Computed values

BiSb5Se3Te6, nanosheet, uniaxially strained by +1.5% along a shortest lattice vector; GGA-PBE; electron affinity χ: 4.4 eV